* underdense amorphous InGaZnO4 of density 5.53 g/cm³, Ga atom (bonded to 4 O; 3.09 Å from the defect) at interstitial H (charge -1; as a hydroxyl; nearest metals Ga at 2.3 Å, Ga at 2.4 Å, Ga at 3.0 Å, Ga at 3.0 Å and Ga at 3.1 Å): LAK on r²SCAN geometries (remark: such values missed their lab check; a learned potential made the glass; metals trap two of the electrons, and in HSE06 such forms are almost never as stable as charge +1; includes a lasting rearrangement of the glass) ⁷¹Ga quadrupolar coupling constant C_Q 17.0 MHz